Calculated properties

1. Ca3N2 (P-3m1): r2SCAN, harmonic r2SCAN wavenumber of the lowest Γ-point optical phonon (negative when imaginary) 126 1/cm, max. phonon frequency at q = 0 (r2SCAN, without NAC) 418 1/cm, minimum r2SCAN phonon frequency at cell-doubling zone-boundary points (negative if imaginary) -41 1/cm, most negative vibrational frequency with the r2SCAN meta-GGA (0 if all frequencies are real) -41 1/cm, phonon cutoff frequency from r2SCAN 569 1/cm
2. Sc4Hf3O12 (P-1), interstitial Li atom (Li_i): r2SCAN, against HSE06's band edges donor ionisation energy (EC − ED) 0.62 eV, depth of the defect's deepest level from the nearer band edge 0.62 eV
3. spinel ZnGa2O4 (Fd-3m): r2SCAN+U bulk modulus 197 GPa [lab value: bulk modulus 233 GPa (spinel)]
4. DyMn6Sn6 (P6/mmm), (0001)-oriented surface: RPBE RPBE ΔE_ads(*N) -0.49 eV
5. Ca7MgMo8O32 (I-4): r2SCANh magnetization M 0.00 μB per atom
6. Ag2HgGeTe3S (Cm), (221)-oriented surface: HSE06, as a correction to r2SCAN+rVV10 (remark: from the mean of two faces 0.4 eV apart) HSE06 ionisation potential (IP) 5.54 eV, hybrid-functional (HSE06) electron affinity at the most stable facet 4.75 eV
7. Nb8Rh (R-3): r2SCAN meta-GGA average surface energy of the equilibrium crystal shape 2.42 J m-2, Wulff area fraction of the main facet family 31.3 %, flatness of the Wulff polyhedron 1, elongation of the Wulff shape 1.01, Wulff shape sphericity Ψ 0.96, formation energy at a particle size of 5 nm 0.197 eV atom⁻¹
8. Ba2ThO4 (Pbca): HSE06 hybrid DFT theoretical Eg (direct) 4.78 eV